- clean Mo(110), Br atom (in Br4Ti; bonded to Ti, and to 3 Mo of the surface; one of 2 alike) of reacted TiBr4 (split into Br2Ti (on Mo) and 2 × Br (on Mo)), coverage 0.89 per nm²: RPBE ΔSCF on r2SCAN+rVV10 geometries (remark: its lab check passed, but had no case like this; other products may be lower) core-level Br 3d5/2 binding energy (from the Fermi level, calibrated to one measured line) 69.91 eV